gas-phase reaction BF3 → BF2 + F by rev-vdW-DF2//PBE0-D3(BJ) (remark: not checked against measurements) => molar enthalpy of reaction at 298 K 710.6 kJ/mol